Crystal	System	Theory	Smallest-magnitude principal value of the ¹⁴N hyperfine tensor [MHz]	Intermediate-magnitude principal value of the ¹⁴N hyperfine tensor [MHz]	Principal ¹⁴N hyperfine coupling constant of largest magnitude [MHz]	Core spin-polarisation contribution to the ¹⁴N Fermi contact term [MHz]
beta-silicon nitride	Pt_Si, charge -3, spin 1/2, about C1 symmetry, nucleus: N with 3 Si at 1.70 to 1.82 Å, 3.02 Å from the atom with the most spin	HSE06	3.77	3.83	5.64	-0.42